formula; system; method; remark; result
bare Co(0001) surface; "surface Co atom (bonded to 9 Co, and to O and C of the adsorbate; 0.1 Å above the adsorbate-free surface's top heavy atom; one of 2 alike) beside the adsorbed product of the step Ru(dmbd)(CO)3 → Ru(dmbd)(CO)2* + CO* (dmbd = 2,3-dimethylbutadiene), areal coverage of 1.19 per square nanometer"; r2SCAN ΔSCF on r2SCAN+rVV10 geometries; "its lab check passed, but had no case like this; the product may have lower forms; about the mean of a spin-split line"; "Co 2p3/2 binding energy shift relative to the substrate peak -0.05 eV; initial-state contribution to the substrate-referenced cobalt 2p3/2 binding-energy shift -0.10 eV; final-state (screening) contribution to the Co 2p3/2 binding energy shift from the substrate line 0.05 eV"
(111)-oriented CoSi2 with a bare surface ending in the atomic planes Si, Co, Si; "surface Co atom (bonded to 7 Si, and to Al of the adsorbate; 0.6 Å below the adsorbate-free surface's top heavy atom; one of 3 alike) beside reacted AlEt3 (split into C2H5Al (on Co and Si) and 2 × C2H5 (on Si)), areal coverage of 0.91 per square nanometer"; RPBE ΔSCF on r2SCAN+rVV10 geometries; "its lab check passed, but had no case like this; other products may be lower"; Co 2p3/2 binding energy shift relative to the substrate peak -0.32 eV